formula, space group, system, method, result, experiment
Na₂NiF₅, "C2/m, monoclinic", -, r2SCAN meta-GGA, largest spin moment on one atom 2.160 μB, -
BaV₄O₈, "C2/m, monoclinic", -, r2SCAN meta-GGA, largest spin moment on one atom 1.770 μB, -
AgCrTe₂, "R3m, rhombohedral", under biaxial strain of +2% in the (0001) plane, DFT (PBE), "largest spin moment on one atom 3.097 μB; energy relative to the unstrained cell 3.805 meV/atom; mean in-plane stress, positive in tension 1.136 GPa", -
LiFeBiNbO₆, "Pm, monoclinic", -, WC, largest spin moment on one atom 3.982 μB, -
BaMnO₃ (barium manganite), "R3m, rhombohedral", under biaxial strain of +3% in the (0001) plane, r2SCAN meta-GGA, "largest spin moment on one atom 2.775 μB; energy relative to the unstrained cell 17.84 meV/atom; mean in-plane stress, positive in tension 7.329 GPa", "unstrained BaMnO3 (hexagonal, P63/mmc): ordered moment = 3 μB (for Mn, 1.8 K)"
VBr2, P-3m1, on the lattice of VI2, rSCAN, largest spin moment on one atom 2.600 μB, -
NaFeMo₂O₈ (sodium iron double molybdate), "C2/c, monoclinic", -, r2SCAN meta-GGA, largest spin moment on one atom 4.170 μB, -
CdCoVO₄, "Pmmn, orthorhombic", -, r2SCAN meta-GGA, largest spin moment on one atom 2.600 μB, -
Sr₂RuSnO₆, "C2/m, monoclinic", under biaxial strain of +2% in the (100) plane, SCAN, largest spin moment on one atom 1.485 μB, -
CsCoAlF₆, "Imma, orthorhombic", -, PBE+U, largest spin moment on one atom 2.810 μB, -
MnZn₂S₃, "I-4m2, tetragonal", -, DFT (PBE), largest spin moment on one atom 4.421 μB, -
Ba₃HgMnO₆, "R-3c, rhombohedral", -, PBE+U, largest spin moment on one atom 3.170 μB, -